Calculated properties

r²SCAN+rVV10 run on rhombohedral Hf3Sn3N8 in R-3m, #166, biaxially strained by -2% in the (11-20) plane finished: calculated electronic band gap = 0.7 eV